DFT results

r²SCAN gives a (332)-oriented surface of thorium germanide Th₂Ge (I4/mcm) a work function Φ of 3.4 eV.